Computed values

amorphous Si3N4 with 4.3 NH2 and 4.3 NH per nm², inhibitor layer of hexanethiol (bound by HexSH → C6H13S* + H*, opening a bond of the surface), 1.16 nm² cell by ωB97M-V//r2SCAN+rVV10 (remark: r2SCAN+rVV10 missed its lab check on layers' densities and losses; one patch of a glass that a learned potential made; sensitive to the site; the slab has a lower form; this layer may not form) -> reaction energy per added molecule (from 0 to 0.9 per nm²) -1.62 eV, reaction energy per added molecule (from 0.9 to 1.7 per nm²) -1.18 eV, reaction energy per added molecule (from 1.7 to 2.6 per nm²) -0.70 eV, reaction energy per added molecule (from 2.6 to 3.4 per nm²) 0.01 eV